Simulation summary

We ran RPBE//rev-vdW-DF2 on the reaction Mo(PhEt)2* → Mo(cyclo[C(CHCH3)CHCHCHCHCH])(PhEt)* + H* on Mo(110) precovered with 4.6 CN per nm² (1.75 nm² cell, PhEt: ethylbenzene) (remark: it binds differently on the clean surface; the clean surface's cell may differ in width) and found that its energy of the transition state less that on the clean surface, both relative to the gas is 1.12 eV.

We ran RPBE//rev-vdW-DF2 on Rh(CH2CHCH2)3(ads) → Rh(CH2CHCH2)2(ads) + CH2CHCH2(ads) on H-covered Rh(111), initial H coverage 12.7 atoms nm⁻² (1.57 nm² surface supercell) (remark: the clean surface was searched harder than the layer; DFT didn't follow the whole path; the clean surface's value is doubtful) and found that its energy of the transition state less that on the clean surface, both relative to the gas is 0.00 eV.

When the reaction Ru(C6H6)(chd)* → Ru(cyclo[CH2CHCHCHCHCH])(C6H6)* + H* on Ru(0001) precovered with 7.5 H per nm² (1.59 nm² cell, chd: 1,3-cyclohexadiene) is calculated with RPBE//rev-vdW-DF2, the energy of the transition state less that on the clean surface, both relative to the gas is 0.10 eV.

We ran RPBE//rev-vdW-DF2 on H2(ads) → 2 H(ads) on Ir(111) covered with 7.8 CH nm⁻² (1.03 nm² surface supercell) (remark: a stray imaginary mode, so a lower structure may lie near; the saddle is mainly another motion than the bond's breaking; the clean surface's value is doubtful) and found that its energy of the transition state less that on the clean surface, both relative to the gas is 0.26 eV.